DFT results

Calculations on AgIO3 (R3m) with vdW-DF3-opt2 yield a hole mass (harmonic mean over directions) of 0.414 m_e.